DFT results

rhombohedral CdCN2 in No. 166 by MACE-MPA-0 (machine-learned potential) => formation energy 1.81 eV/atom
tetragonal Sc2HfInC in No. 123 by vdW-DF-cx => formation energy -0.71 eV/atom
Zn6ZrO8 in Fm-3m by SevenNet-l3i5 (machine-learned potential) => formation energy -1.59 eV/atom
Y2SiS in I41/amd by LAK (remark: doubtful: it includes the strain energy of another functional's geometry) => formation energy -1.56 eV/atom
tetragonal Al2NP in No. 115 by LDA => formation energy -0.88 eV/atom
tetragonal CaPdAuAg in No. 119 by HSE06 (remark: doubtful: it includes the strain energy of another functional's geometry) => formation energy -0.51 eV/atom
monoclinic Ti3N4 in No. 12 by r2SCAN (remark: doubtful: two programs disagree under PBEsol) => formation energy -1.69 eV/atom
tetragonal Rh4Ni in No. 87 by r2SCAN => formation energy 0.04 eV/atom
Ca4ClF7 in Pm by WC => formation energy -3.95 eV/atom
trigonal Y3Zn2Ga in No. 164 by HSE06 (remark: doubtful: it includes the strain energy of another functional's geometry) => formation energy -0.51 eV/atom
tetragonal Sr2Fe2OS2Cl2 in No. 139 by r2SCAN+rVV10 => formation energy -1.79 eV/atom
cubic Ba4O3 in No. 215 by r2SCAN+D3(BJ) => formation energy -2.30 eV/atom
cubic La2InSi in No. 225 by LDA => formation energy -0.44 eV/atom
Al5P3As2 in Imm2 by HSE06 => formation energy -0.69 eV/atom
tetragonal MoNi2Ga in No. 123 by MACE-MPA-0 (machine-learned potential) => formation energy -0.20 eV/atom
orthorhombic SrCaMgAsP in No. 36 by optB88-vdW => formation energy -1.26 eV/atom
ZrPd2P2 in P-3m1 by PBEsol => formation energy -0.90 eV/atom
Ta2WTi2 in I4mm by HSE06 (remark: doubtful: it includes the strain energy of another functional's geometry) => formation energy 0.12 eV/atom
tetragonal LaCrO4 in No. 88 by HSE06 => formation energy -2.56 eV/atom
orthorhombic K2AuBi in No. 63 by r2SCAN+D3(BJ) => formation energy -0.51 eV/atom
cubic K2TiF6 in No. 225 by PET-MAD-S 1.6 (machine-learned potential) => formation energy -3.54 eV/atom
rhombohedral ordered Sn0.2Si0.3Ge0.5 in No. 160 by rev-vdW-DF2 => formation energy 0.09 eV/atom
tetragonal AgNiP in No. 139 by PET-OMat-S (machine-learned potential) => formation energy -0.12 eV/atom
tetragonal In5AlN6 in No. 115 by optB86b-vdW (remark: doubtful: it includes the strain energy of another functional's geometry) => formation energy -0.25 eV/atom
orthorhombic Ti3Os in No. 71 by AM05 (remark: doubtful: it includes the strain energy of another functional's geometry) => formation energy -0.39 eV/atom
cubic CuSn2 in No. 225 by rMS-RPBEl (remark: doubtful: it includes the strain energy of another functional's geometry) => formation energy -0.01 eV/atom
tetragonal Li2MgZnAs2 in No. 115 by r2SCAN => formation energy -0.75 eV/atom
trigonal Pb7Ge9 in No. 156 by HSE06 => formation energy 0.29 eV/atom
KAlGeO4 in I-4 by LDA => formation energy -2.56 eV/atom
tetragonal GaBP2 in No. 115 by PET-OMAD-S (machine-learned potential) => formation energy -0.22 eV/atom
monoclinic K2SnZn2Te4 in No. 12 by r2SCAN => formation energy -0.74 eV/atom
monoclinic Lu2Hf2O7 in No. 12 by r2SCAN => formation energy -3.72 eV/atom